DFT results

magnesium cadmium zinc oxide Mg2CdZn3O6 (P3m1, no. 156), (0001) biaxial strain, ε = +3% | DFT (PBE) | electron band mass: 0.20 m_e
zinc germanide Zn2Ge (Fm-3m, no. 225) | r2SCAN meta-GGA | volumetric mass density: 6.375 g cm⁻³ | mean distance to the closest neighbouring atom: 2.582 Å | unit cell dimension a: 5.962 Å | average distance from the Zn site to its 4 nearest neighbors: 2.582 Å
calcium aluminum zirconium oxide CaAl2ZrO6 (R32, no. 155), external pressure of 4.5 GPa | GLLB-SC | direction-averaged hole mass mh (harmonic mean): 1.094 m_e
ordered Ba0.5Sr0.5TiO3 (Fm-3m, no. 225), [111] axis strained uniaxially by -0.75% | rigid-ion Morse (force field) | volume: 12.4 Å³/atom
YSc2GaN4 (P4mm) | DFT (PBE) | direction-averaged hole mass mh (harmonic mean): 0.362 m_e
InN (indium(III) nitride) (P6_3/mmc, no. 194) | MS2 (remark: doubtful: it includes the strain energy of another functional's geometry) | energy relative to wurtzite: 312.4 meV atom⁻¹
Ni-Sn compound NiSn4 (Ccce, no. 68) | DFT (PBEsol) | formation energy: -0.17 eV per atom
Nb-Mo-Al compound NbMoAl4 (F222, no. 22) | DFT (PBEsol) | electronic density of states near the Fermi level (within about 0.2 eV): 0.828 states/eV per atom